When YBi3C6N12 (R3) is calculated with HSE, the density is 4.123 g/cm³, the mean distance to the nearest neighbour is 1.426 Å, the lattice constant a is 6.725 Å, the lattice constant c is 29.49 Å, the mean distance from Y to its 6 nearest neighbours is 2.362 Å and the mean distance from Bi to its 6 nearest neighbours is 2.446 Å.